compound	symmetry	system	functional	remark	surface formation energy [J m-2]
Li3LaAs2	P-3m1	(01-13) surface	r2SCAN+rVV10	-	0.85
(001)-oriented Sc₁₁Cu₄Al₉ surface	Cmmm	-	r²SCAN	-	1.61
(111)-oriented La₂In₃Bi₃ surface	Pmmm	-	r2SCAN+rVV10	-	0.74
(111)-oriented Sc₂IrGa surface	Fm-3m	-	r²SCAN	-	1.36
(111)-oriented Na₂Ga₂GeS₆ surface	Fdd2	-	r2SCAN+rVV10	-	0.51
(211)-oriented Zr₃Ge₂ surface	P4/mbm	-	r²SCAN	-	1.79
(001)-oriented CuCd₂AlS₄ surface	Cm	-	r²SCAN	-	0.39
(001)-oriented LaMn₂P₂ surface	I4/mmm	-	r²SCAN	-	1.03
Li2NiMn(PO4)2	P21/m	(101) surface	r2SCAN+U	-	0.82
(011)-oriented Mn₂CrSbO₆ surface	P2₁/c	-	r2SCAN+U	-	1.24
(111)-oriented Li₂RhGa surface	F-43m	-	r²SCAN	-	0.88
(10-11)-oriented LuCu₄In surface	P6₃mc	-	r²SCAN	-	1.63
(001)-oriented orthorhombic antiperovskite Ba₃GeO surface	-	-	r²SCAN	-	0.51
(001)-oriented HfNi₂ZnAl₄ surface	I4/mmm	no spin	r²SCAN	-	1.95
(103)-oriented spinel zinc manganite surface	-	-	r²SCAN	may be polar	1.20
Ti2WPd	Fm-3m	(111) surface	r²SCAN	-	2.58